Simulation summary

When Ti2AlN(0001) covered by PdGe(101) is calculated with r2SCAN+rVV10, the work of interfacial separation is 4.13 J m⁻², the minimum distance across the interface d_min is 2.50 Å and the contact potential V_c is -0.0569 eV.
When P63/mmc Ti(0001) on Pm-3m LaPb3(100) is calculated with r2SCAN+rVV10, the work of interfacial separation is 2.63 J m⁻², the minimum distance across the interface d_min is 2.82 Å and the contact potential V_c is 0.575 eV.
When CaCN2(01-12) covered by InGaSb2(100) [zincblende (110)] is calculated with r2SCAN+rVV10, the work of interfacial separation is 0.371 J m⁻², the minimum distance across the interface d_min is 2.34 Å and the interface dipole (ID) is 0.986 eV.
We ran r2SCAN+rVV10 on Pbcn Mo2C(111) on I4/mmm Ba2ZrS4(001) (remark: this method failed a lab check: work of separation) and found that its work of interfacial separation is 1.47 J m⁻².
We ran r2SCAN+rVV10 on ErMg(110) covered by In(110), lattice match 4 and found that its work of interfacial separation is 1.98 J m⁻², its minimum distance across the interface d_min is 2.99 Å and its contact potential V_c is 0.258 eV.
We ran r2SCAN+rVV10 on MgNb2O6(110) covered by BaGeF6(01-12), lattice match 2 and found that its work of interfacial separation is 0.744 J m⁻², its minimum distance across the interface d_min is 2.10 Å and its interface dipole (ID) is -0.127 eV.
When CoAl(110) on HfO2(111) (baddeleyite structure) is calculated with r2SCAN+rVV10 (remark: this method failed a lab check: a work of adhesion's change between two substrates), the work of separation (WoS) is 1.40 J m⁻², the W_ad (capped at 2γ_metal) is 1.40 J m⁻² and the θ_c is 118 °.
When I4/m Ti5Te4(100) on Fm-3m TaN(100) is calculated with r2SCAN+rVV10, the work of interfacial separation is 0.539 J m⁻², the minimum distance across the interface d_min is 2.85 Å and the contact potential V_c is 0.625 eV.